Calculated properties

Mo(110) with a half-monolayer (2×1) array of O adatoms in 3-fold hollow positions, reaction ZnEt2 → ZnEt* + Et* (dissociative adsorption), 1.12 nm² cell
functional: rev-vdW-DF2//r2SCAN+rVV10
remark: not checked against measurements
E_ads of the unreacted molecule (negative = bound): -0.97 eV
ΔE_rxn from the separated reactants to the product: -1.62 eV

the gas-phase dissociative electron attachment e⁻ + ZrH(NHMe)3 → ZrH(NHMe)2⁻ + NHMe
functional: ωB97M-V//ωB97X-D3(BJ)
remark: not checked against measurements
thermochemical threshold at 0 K: 3.92 eV

gaseous GaMe2(NMe3), name: dimethyl(trimethylamine)gallium
functional: ωB97M-V//ωB97X-D3(BJ)
Ga 4p component of the MO emptied upon vertical ionization: 47 %
Ga 4s component of the MO emptied upon vertical ionization: 22 %
C 2p component of the MO emptied upon vertical ionization: 13 %
H 1s component of the MO emptied upon vertical ionization: 6 %
vacated-MO fraction outside the free atoms' occupied AO shells (vertical ionization): 8 %
RMS radius of the orbital vacated by vertical ionization: 1.9 angstrom

gaseous BH2Ph, name: phenylborane
functional: ωB97M-V//ωB97X-D3(BJ)
C(2p) character of the attached electron's orbital at the anion's equilibrium geometry: 50 %
B(2p) character of the attached electron's orbital at the anion's equilibrium geometry: 48 %
RMS orbital radius of the additional electron in the relaxed negative ion: 2.4 angstrom

atomic F adsorbate on Si(111) capped with one H per top Si atom, coverage 0.87 per nm²
functional: r2SCAN+rVV10
remark: a bond of the surface opens
shortest bond from adsorbate F to surface Si: 1.63 angstrom

AlN in the wurtzite structure, stress-free, lowest unconstrained path found for polarization reversal in 48 formula units
functional: PBEsol
remark: not checked against measurements
activation barrier for ferroelectric switching: 92.5 meV per formula unit

one Sb atom on free-standing monolayer 1H-TaS2 with one Ta vacancy, where it lands, in a periodic sheet of 47 atoms
functional: rev-vdW-DF2
work function Φ from the vacuum level on the atom's side: 5.64 eV

N vacancy near the interface of SiO2 on the polar faces of GaN, 3.9 Å into the GaN from interface 1, the Ga face, (0001), of GaN against SiO2, at a site bonded to 4 Ga
functional: TASK
remark: one site in one model; the same calculation in HSE06 missed its lab check
effective correlation energy U_eff at charge state +1: 2.47 eV
effective correlation energy U_eff at charge state 0: -0.08 eV